Computed values

K2Ag2GeS4 in Fddd was studied in r²SCAN+SOC, where its valence-band spin splitting Δ_v equals 0.00 meV, its valence-band spin-splitting coefficient α equals 0.00 eV Å, its spin splitting Δ_CB equals 0.00 meV and its coefficient α of the linear-in-k spin splitting in the conduction band equals 0.00 eV Å. Within DFT-r2SCAN, Rh2ZnSn4 in R-3m is found to have a perceptual lightness L* of 77, an a* value of 4, a b* (CIELAB color) of -1 and a C*_ab of 4. Within DFT-r2SCAN, WIr2Pt4 in C2/m is found to have a mean Bader atomic volume of tungsten of 12.1 Å³, a mean Bader atomic volume of iridium of 15.2 Å³ and a mean Bader atomic volume of platinum of 15.6 Å³. Within DFT-HSE06, Ba2Cu2ZrSe5 in C2/m is found to have a calculated band gap E_g of 0.64 eV. SrSn in Cmcm was studied in DFT-r2SCAN, where its Sn 5s orbital occupancy per atom equals 1.6, its occupied Sn 5s band center relative to the Fermi level equals -7.46 eV, its Sn 5p orbital occupancy per atom equals 3.6 and its occupied Sn 5p band center relative to the Fermi level equals -2.16 eV. PdReCl6 in C2/m was studied in DFT-HSE06, where its calculated direct gap E_g^dir equals 1.93 eV. Within DFT-r2SCAN, Sr2Ir5Si4 in Fmmm is found to have a mean atomic volume of 18.0 Å3/atom. Within DFT-r2SCAN, NaAlSiO4 in P213 is found to have a shortest Si–O distance of 1.60 Å, a shortest Al–O distance of 1.72 Å and a shortest Na–O distance of 2.29 Å. Within r²SCAN+rVV10 shifted to the HSE06 gap, Rb2Ag2CaBr6 in C2/m is found to have a refractive index n for 589 nm light polarised at 15° to the c axis of 1.79, a refractive index at 589 nm for light polarized along b of 1.82 and a refractive index n at 15° from [100] (λ = 589 nm) of 1.87. Within DFT-r2SCAN, NbPt9Ga2 in P4/mmm is found to have a formation enthalpy of -0.57 eV/atom. LaCu3P2 in C2/m was studied in DFT-r2SCAN, where its Drude plasma frequency equals 1.36 eV, its v_F,rms equals 2.90 ×10⁵ m/s, its ρλ equals 81.9 ×10⁻¹⁶ Ω m², its ω_p,min equals 1.08 eV, its maximum plasma frequency equals 1.51 eV and its ρλ along the most favorable axis equals 64.1 ×10⁻¹⁶ Ω m². RbBi(SCN)4 in P2_12_12 was studied in DFT-r2SCAN, where its bulk-to-shear modulus ratio equals 1.43, its longitudinal elastic wave velocity (v_l) equals 2.79 km/s, its S-wave velocity V_S equals 1.68 km/s, its mean acoustic wave velocity equals 1.85 km/s, its T_D equals 201 K and its minimum lattice thermal conductivity κ_min equals 0.45 W/mK. Within r²SCAN+U+rVV10, Cd5MnBr12 in C2/m is found to have a formation enthalpy of -1.08 eV/atom. Sc4Co2RhGa in R-3m was studied in DFT-r2SCAN, where its elastic stiffness constant C11 equals 181 GPa, its elastic stiffness constant C12 equals 68.6 GPa, its elastic stiffness constant C13 equals 61.1 GPa, its elastic stiffness constant C33 equals 201 GPa, its elastic stiffness constant C44 equals 64.9 GPa and its elastic stiffness constant C14 equals -6.7 GPa. Within DFT-r2SCAN, Mg8Pt2Au in Immm is found to have a mean Bader atomic volume of magnesium of 6.9 Å³, a mean Bader atomic volume of platinum of 49.5 Å³ and a mean Bader atomic volume of gold of 49.1 Å³. PrOs2 in P6_3/mmc was studied in DFT-r2SCAN, where its elastic stiffness constant C11 equals 261 GPa, its elastic stiffness constant C12 equals 217 GPa, its elastic stiffness constant C13 equals 153 GPa, its elastic stiffness constant C33 equals 271 GPa and its elastic stiffness constant C44 equals 38.2 GPa. Within DFT-r2SCAN, Bi2ThO4Se in P4/mmm is found to have a mean atomic volume of 17.3 Å3/atom. Cs2NaGaCl6 in P-3m1 was studied in r²SCAN+rVV10, where its magnitude of the Na quadrupole coupling constant equals 0.824 MHz, its max. NQR freq. (Na) equals 0.412 MHz, its EFG V_zz (Ga) equals -0.057 ×10²¹ V/m², its η of the EFG at Ga equals 0.00, its magnitude of the Ga quadrupole coupling constant equals 0.236 MHz and its max. NQR freq. (Ga) equals 0.118 MHz. Within DFT-r2SCAN, BaRu6O12 in P4/n is found to have a shear modulus of 51.7 GPa, a Young modulus of 139 GPa, a Poisson's ratio ν of 0.35, a density of 6.73 g/cm^3, a bulk modulus (K) of 147 GPa and a universal elastic anisotropy (A_U) of 2.1. Nb4BSe5 in C2/m was studied in DFT-r2SCAN, where its average Bader charge of Nb equals 1.49 e, its average Bader charge of B equals -1.71 e and its average Bader charge of Se equals -0.85 e. Cs2CO3 in P2_1/c was studied in DFT-r2SCAN, where its mean Bader atomic volume of cesium equals 35.2 Å³, its mean Bader atomic volume of carbon equals 3.7 Å³ and its mean Bader atomic volume of oxygen equals 17.4 Å³. Within DFT-r2SCAN, YMgAu2 in Fm-3m is found to have a shear modulus of 20.6 GPa, a Young modulus of 57.6 GPa, a Poisson's ratio ν of 0.40, a density of 10.3 g/cm^3, a bulk modulus (K) of 92.5 GPa and a universal elastic anisotropy (A_U) of 0.05. Y2Sc3S6 in C2/m was studied in DFT-r2SCAN, where its shear modulus equals 54.4 GPa, its Young modulus equals 134 GPa, its Poisson's ratio ν equals 0.23, its density equals 3.69 g/cm^3, its bulk modulus (K) equals 83.1 GPa and its universal elastic anisotropy (A_U) equals 0.74. Within DFT-r2SCAN, CaO2 in C2/c is found to have a bandgap pressure coefficient α_P of 25.0 meV/GPa, a calculated volume deformation potential of the band gap a_V of -2.47 eV, a calculated slope of the minimum direct gap vs. ln(V/V_0) of -3.61 eV and a bulk modulus (K) of 98.7 GPa. Rb2HgHCl5 in Cmc2_1 was studied in r²SCAN+rVV10, where its energy above the convex hull equals 29 meV atom⁻¹, its atomisation energy per atom equals 2.71 eV/atom, its density equals 3.73 g/cm^3 and its energy of formation including the spin-orbit interaction equals -1.456 eV/atom. Bi25GaO39 in P1 was studied in DFT-r2SCAN, where its bulk modulus B equals 49 GPa. Within r²SCAN+rVV10, Ba8Rh2F in C2/m is found to have a Ba 5p orbital occupancy per atom of 6.0, an occupied Ba 5p band center relative to the Fermi level of -14.23 eV, a Rh 4d orbital occupancy per atom of 9.1, an occupied Rh 4d band center relative to the Fermi level of -1.89 eV, a F 2p orbital occupancy per atom of 5.7 and an occupied F 2p band center relative to the Fermi level of -6.55 eV. Ni5Zn2Al in I4/mmm was studied in DFT-r2SCAN, where its perceptual lightness L* equals 82, its a* value equals 1, its b* (CIELAB color) equals 9 and its C*_ab equals 9. LaAuSe in P4/nmm was studied in DFT-HSE06, where its calculated E_g (with SOC) equals 0.00 eV. Within DFT-r2SCAN, K3InC12O12F18 in P-3 is found to have an average Bader charge of K of 0.92 e, an average Bader charge of In of 2.07 e, an average Bader charge of C of 1.86 e, an average Bader charge of O of -1.25 e and an average Bader charge of F of -0.67 e. Li4VI6F in Cm was studied in DFT-HSE06, where its calculated band gap E_g equals 1.94 eV. RbSbTeO6 in P312 was studied in DFT-r2SCAN, where its energy above the convex hull equals 24 meV atom⁻¹, its atomisation energy per atom equals 4.00 eV/atom, its density equals 4.69 g/cm^3 and its energy of formation including the spin-orbit interaction equals -1.481 eV/atom.